DFT results

| Crystal | Space group | Case | Functional | Result |
|---|---|---|---|---|
| TaNbAs2O10 | Amm2 | - | r2SCAN+D3(BJ) | minimum optical phonon frequency ω_min at the Γ point (imaginary modes negative) 53.74 cm-1; mean high-frequency relative permittivity 3.587; n_avg (long-wavelength limit, mean over directions) 1.894 |
| CaCo2As2 | P-3m1 | - | PET-OMat-S (machine-learned potential) | minimum optical phonon frequency ω_min at the Γ point (imaginary modes negative) 90.49 cm-1 |
| ordered Hf0.5Zr0.5Cu2 | F-43m | - | MACE-MPA-0 (machine-learned potential) | minimum optical phonon frequency ω_min at the Γ point (imaginary modes negative) 62.29 cm-1 |
| HfNbC | Pmn2_1 | - | PET-OMat-S (machine-learned potential) | minimum optical phonon frequency ω_min at the Γ point (imaginary modes negative) 75.59 cm-1 |
| In2SnI4 | C2/m | - | DFT (PBEsol) | minimum optical phonon frequency ω_min at the Γ point (imaginary modes negative) 29.68 cm-1; mean high-frequency relative permittivity 6.957; n_avg (long-wavelength limit, mean over directions) 2.638 |
| Al4Se3S3 | Cm | - | HSE06+D3(BJ) | minimum optical phonon frequency ω_min at the Γ point (imaginary modes negative) 55.29 cm-1 |
| ordered Sn1.5Si1.5Pb | P3m1 | - | DFT (r2SCAN) | minimum optical phonon frequency ω_min at the Γ point (imaginary modes negative) 31.45 cm-1 |
| ZrNiCu | I4mm | on the lattice of TiNiCu | MACE-MPA-0 (machine-learned potential) | minimum optical phonon frequency ω_min at the Γ point (imaginary modes negative) 193.8 cm-1 |
| BaSr3Mg2As4 | Cm | +1.5% axial strain in the [001] direction | DFT (r2SCAN) | minimum optical phonon frequency ω_min at the Γ point (imaginary modes negative) 66.90 cm-1; mean high-frequency relative permittivity 7.617; n_avg (long-wavelength limit, mean over directions) 2.760 |
| Ta2Mo2CN | P-3m1 | - | hybrid DFT (HSE06) | minimum optical phonon frequency ω_min at the Γ point (imaginary modes negative) 61.92 cm-1 |
| Ti3Rh2Ag | P4/mmm | - | DFT (PBEsol) | minimum optical phonon frequency ω_min at the Γ point (imaginary modes negative) 77.51 cm-1 |
| ZrTaSn2S8 | C2/m | - | PET-MAD-S 1.6 (machine-learned potential) | minimum optical phonon frequency ω_min at the Γ point (imaginary modes negative) 40.32 cm-1 |
| CaTiF6 | Fm-3m | - | DFT (PBEsol) | minimum optical phonon frequency ω_min at the Γ point (imaginary modes negative) 19.74 cm-1; mean high-frequency relative permittivity 2.150; n_avg (long-wavelength limit, mean over directions) 1.466; double refraction (n_e − n_o) 0.000 |
| Zr2OS | P6_3/mmc | - | DFT (PBEsol) | minimum optical phonon frequency ω_min at the Γ point (imaginary modes negative) 97.29 cm-1; phonon-induced electrical resistivity parallel to the basal plane at room temperature 90.73 μΩ·cm; phonon resistivity ρ_ph parallel to c at room temperature 45.83 μΩ·cm; electron-phonon coupling parameter 0.619; electronic MFP λ_e (T = 300 K) 3.553 nm |
| Ga2Sb | P6_3/mmc | - | PET-OMAD-S (machine-learned potential) | minimum optical phonon frequency ω_min at the Γ point (imaginary modes negative) 20.63 cm-1 |
| Hg3S2Te | Imm2 | - | PET-OMAD-S (machine-learned potential) | minimum optical phonon frequency ω_min at the Γ point (imaginary modes negative) 17.30 cm-1 |
| K3F2Br | Immm | - | DFT (r2SCAN) | minimum optical phonon frequency ω_min at the Γ point (imaginary modes negative) 51.78 cm-1; mean high-frequency relative permittivity 2.145; n_avg (long-wavelength limit, mean over directions) 1.464 |
| BaAlAs2O8 | P-3m1 | - | MACE-MPA-0 (machine-learned potential) | minimum optical phonon frequency ω_min at the Γ point (imaginary modes negative) -78.37 cm-1 |
| CoAsO4 | C2/m | (100) in-plane biaxial strain of -2.4% | rVV10 | minimum optical phonon frequency ω_min at the Γ point (imaginary modes negative) 219.4 cm-1 |
| CuBTeSe | Cc | - | DFT (r2SCAN) | minimum optical phonon frequency ω_min at the Γ point (imaginary modes negative) 74.77 cm-1; mean high-frequency relative permittivity 10.16; n_avg (long-wavelength limit, mean over directions) 3.187 |
| CuIn2AsTe2 | I-4m2 | - | PET-OMAD-S (machine-learned potential) | minimum optical phonon frequency ω_min at the Γ point (imaginary modes negative) 41.82 cm-1; average lattice thermal conductivity at room temperature 7.656 W/(m·K); lattice thermal conductivity perpendicular to the c axis at room temperature 8.404 W/(m·K); lattice thermal conductivity κ_L along c at room temperature 6.161 W/(m·K); lattice thermal conductivity (κ_xx + κ_yy + κ_zz)/3 at room temperature with one isotope per element 7.727 W/(m·K) |
| RbGaH4 | F-43m | (111) in-plane biaxial strain of +1% | DFT (PBEsol) | minimum optical phonon frequency ω_min at the Γ point (imaginary modes negative) 77.24 cm-1; mean high-frequency relative permittivity 2.802; n_avg (long-wavelength limit, mean over directions) 1.674; double refraction (n_e − n_o) 0.002 |
| Ni2Si | P-62m | - | DFT (PBEsol) | minimum optical phonon frequency ω_min at the Γ point (imaginary modes negative) 152.2 cm-1 |
| SrSnSO6 | P312 | - | DFT (r2SCAN) | minimum optical phonon frequency ω_min at the Γ point (imaginary modes negative) 129.5 cm-1; mean high-frequency relative permittivity 3.262; n_avg (long-wavelength limit, mean over directions) 1.806; double refraction (n_e − n_o) -0.166 |
| PtNiCuAl3 | P4mm | - | MACE-MPA-0 (machine-learned potential) | minimum optical phonon frequency ω_min at the Γ point (imaginary modes negative) 74.18 cm-1 |
| Sn4PbSe5 | I4/m | - | SOGGA | minimum optical phonon frequency ω_min at the Γ point (imaginary modes negative) 40.35 cm-1 |
| LaLuAg2Cu2Zn6 | Imm2 | (010) in-plane biaxial strain of -1.6% | DFT (r2SCAN) | minimum optical phonon frequency ω_min at the Γ point (imaginary modes negative) 54.22 cm-1 |
| Zn2SnTe4 | I-4 | - | r2SCAN+D3(BJ) | minimum optical phonon frequency ω_min at the Γ point (imaginary modes negative) 53.58 cm-1 |
| YTeBr | Pmmn | (001) in-plane biaxial strain of -1% | PET-MAD-S 1.6+D3(BJ) (machine-learned potential) | minimum optical phonon frequency ω_min at the Γ point (imaginary modes negative) 43.09 cm-1 |
| Fr2KBiH2F4 | I4/mmm | - | hybrid DFT (HSE06) | minimum optical phonon frequency ω_min at the Γ point (imaginary modes negative) -43.67 cm-1 |
| IrGaS | Pmn2_1 | - | GAM | minimum optical phonon frequency ω_min at the Γ point (imaginary modes negative) 89.68 cm-1 |
| CdZn4Se4Te | Imm2 | - | PET-OMat-S (machine-learned potential) | minimum optical phonon frequency ω_min at the Γ point (imaginary modes negative) 36.09 cm-1 |